r2SCAN+rVV10 predicts that LaScTe3 (Pnma) (calculated at 600 K) has a κ_L of 0.67 W/mK, an isotopically pure lattice thermal conductivity of 0.67 W/mK, a phonon thermal conductivity κ_ph in grains of size 100 nm of 0.61 W/mK, a thermal diffusivity α (lattice only) of 0.52 mm²/s, a C_V per unit volume of 1.30 MJ/(m³ K) and a heat-capacity-weighted anharmonic linewidth (% of frequency) of 4.7.

r2SCAN+rVV10 gives Rb2CuTaSe4 (Fddd) (calculated at 300 K) a κ_L,a of 1.3 W/mK, a lattice thermal conductivity along the b axis of 0.57 W/mK and a LTC along the c-axis of 0.36 W/mK.

r2SCAN meta-GGA predicts that KYCu2O4 (P4/mmm) (at 600 K) has a κ_L of 4.4 W/mK, an isotopically pure lattice thermal conductivity of 4.4 W/mK, a phonon thermal conductivity κ_ph in grains of size 100 nm of 3.4 W/mK, a thermal diffusivity α (lattice only) of 1.4 mm²/s, a C_V per unit volume of 3.03 MJ/(m³ K) and a heat-capacity-weighted anharmonic linewidth (% of frequency) of 5.7.

r2SCAN meta-GGA gives BaPdPtO6 (P312) (at 300 K) a κ_L,a of 7.4 W/mK, a lattice thermal conductivity along the b axis of 7.4 W/mK and a LTC along the c-axis of 3.1 W/mK.

r2SCAN meta-GGA predicts that olivine-type NaTbGeO4 (calculated at 600 K) has a κ_L,a of 1.9 W/mK, a lattice thermal conductivity along the b axis of 2.7 W/mK and a LTC along the c-axis of 2.1 W/mK.

r2SCAN meta-GGA gives Ga2Al2GeO8 (C2/m) (calculated at 600 K) a κ_L,a of 5.9 W/mK, a lattice thermal conductivity along the b axis of 15 W/mK and a LTC along the c-axis of 7.6 W/mK.

r2SCAN+rVV10 predicts that ScOCl (Pmmn) (at 600 K) has a κ_L of 3.9 W/mK, an isotopically pure lattice thermal conductivity of 4.0 W/mK, a phonon thermal conductivity κ_ph in grains of size 100 nm of 3.4 W/mK, a thermal diffusivity α (lattice only) of 1.8 mm²/s, a C_V per unit volume of 2.13 MJ/(m³ K) and a heat-capacity-weighted anharmonic linewidth (% of frequency) of 5.9.

r2SCAN meta-GGA predicts that MgZn3O4 (Pmn21) (calculated at 300 K) has a κ_L,a of 26 W/mK, a lattice thermal conductivity along the b axis of 26 W/mK and a LTC along the c-axis of 30 W/mK.

r2SCAN meta-GGA gives BaSr2(PO4)2 (R-3m) (calculated at 300 K) a κ_L,a of 1.8 W/mK, a lattice thermal conductivity along the b axis of 1.8 W/mK and a LTC along the c-axis of 1.9 W/mK.

r2SCAN meta-GGA gives SrGaS3 (P-1) (calculated at 600 K) a κ_L,a of 0.84 W/mK, a lattice thermal conductivity along the b axis of 1.2 W/mK and a LTC along the c-axis of 1.2 W/mK.

r2SCAN+rVV10 gives NdYb3S6 (P21/m) (calculated at 600 K) (remark: metallic, and in good metals electrons carry most of the heat; the lattice part leaves out scattering by electrons, so may be too high) a κ_L of 1.7 W/mK, an isotopically pure lattice thermal conductivity of 1.7 W/mK, a phonon thermal conductivity κ_ph in grains of size 100 nm of 1.3 W/mK, a thermal diffusivity α (lattice only) of 0.94 mm²/s, a C_V per unit volume of 1.79 MJ/(m³ K) and a heat-capacity-weighted anharmonic linewidth (% of frequency) of 3.1.

r2SCAN+rVV10 predicts that In2GeTe (I-42d) (calculated at 600 K) has a κ_L of 2.2 W/mK, an isotopically pure lattice thermal conductivity of 2.3 W/mK, a phonon thermal conductivity κ_ph in grains of size 100 nm of 1.5 W/mK, a thermal diffusivity α (lattice only) of 1.8 mm²/s, a C_V per unit volume of 1.27 MJ/(m³ K) and a heat-capacity-weighted anharmonic linewidth (% of frequency) of 2.8.

r2SCAN+U gives MnV2O5 (Cmcm) (calculated at 300 K) a κ_L,a of 9.9 W/mK, a lattice thermal conductivity along the b axis of 9.7 W/mK and a LTC along the c-axis of 10 W/mK.

r2SCAN meta-GGA gives Ca2TaN3 (Cmc21) (calculated at 600 K) a κ_L,a of 5.9 W/mK, a lattice thermal conductivity along the b axis of 6.3 W/mK and a LTC along the c-axis of 9.1 W/mK.

r2SCAN+U gives Ca2MnGaO5 (Pnma) (calculated at 300 K) a κ_L,a of 4.1 W/mK, a lattice thermal conductivity along the b axis of 3.3 W/mK and a LTC along the c-axis of 4.1 W/mK.

r2SCAN meta-GGA gives Ba2LaF6 (Immm) (at 300 K) a κ_L of 3.0 W/mK, an isotopically pure lattice thermal conductivity of 3.0 W/mK, a phonon thermal conductivity κ_ph in grains of size 100 nm of 2.1 W/mK, a thermal diffusivity α (lattice only) of 1.5 mm²/s, a C_V per unit volume of 2.05 MJ/(m³ K) and a heat-capacity-weighted anharmonic linewidth (% of frequency) of 4.6.

r2SCAN+rVV10 predicts that BaSr3Sb2O (I4mm) (at 600 K) has a κ_L,a of 1.6 W/mK, a lattice thermal conductivity along the b axis of 1.6 W/mK and a LTC along the c-axis of 0.76 W/mK.

r2SCAN meta-GGA gives Sr3P14 (P21/c) (at 600 K) a κ_L,a of 0.47 W/mK, a lattice thermal conductivity along the b axis of 0.34 W/mK and a LTC along the c-axis of 0.39 W/mK.

r2SCAN+rVV10 gives PtS2 (R-3m) (at 600 K) a κ_L of 38 W/mK, an isotopically pure lattice thermal conductivity of 38 W/mK, a phonon thermal conductivity κ_ph in grains of size 100 nm of 19 W/mK, a thermal diffusivity α (lattice only) of 18 mm²/s, a C_V per unit volume of 2.08 MJ/(m³ K) and a heat-capacity-weighted anharmonic linewidth (% of frequency) of 0.64.

r2SCAN meta-GGA predicts that KAlAs2O7 (P-1) (calculated at 600 K) has a κ_L of 1.4 W/mK, an isotopically pure lattice thermal conductivity of 1.4 W/mK, a phonon thermal conductivity κ_ph in grains of size 100 nm of 1.4 W/mK, a thermal diffusivity α (lattice only) of 0.52 mm²/s, a C_V per unit volume of 2.77 MJ/(m³ K) and a heat-capacity-weighted anharmonic linewidth (% of frequency) of 6.4.

r2SCAN meta-GGA gives Sr4GeN4 (P21/c) (calculated at 600 K) a κ_L of 1.2 W/mK, an isotopically pure lattice thermal conductivity of 1.2 W/mK, a phonon thermal conductivity κ_ph in grains of size 100 nm of 1.1 W/mK, a thermal diffusivity α (lattice only) of 0.55 mm²/s, a C_V per unit volume of 2.16 MJ/(m³ K) and a heat-capacity-weighted anharmonic linewidth (% of frequency) of 6.1.

r2SCAN+U gives olivine MgMnSiO4 (calculated at 300 K) a κ_L of 6.0 W/mK, an isotopically pure lattice thermal conductivity of 6.1 W/mK, a phonon thermal conductivity κ_ph in grains of size 100 nm of 4.4 W/mK, a thermal diffusivity α (lattice only) of 2.3 mm²/s, a C_V per unit volume of 2.62 MJ/(m³ K) and a heat-capacity-weighted anharmonic linewidth (% of frequency) of 1.7.

r2SCAN+U predicts that MgFeTi4O10 (Amm2) (calculated at 600 K) has a κ_L of 4.1 W/mK, an isotopically pure lattice thermal conductivity of 4.1 W/mK, a phonon thermal conductivity κ_ph in grains of size 100 nm of 3.3 W/mK, a thermal diffusivity α (lattice only) of 1.2 mm²/s, a C_V per unit volume of 3.31 MJ/(m³ K) and a heat-capacity-weighted anharmonic linewidth (% of frequency) of 6.9.

r2SCAN meta-GGA gives RbNd2CuS4 (Cmcm) (at 600 K) a κ_L of 1.1 W/mK, an isotopically pure lattice thermal conductivity of 1.1 W/mK, a phonon thermal conductivity κ_ph in grains of size 100 nm of 0.94 W/mK, a thermal diffusivity α (lattice only) of 0.71 mm²/s, a C_V per unit volume of 1.61 MJ/(m³ K) and a heat-capacity-weighted anharmonic linewidth (% of frequency) of 6.6.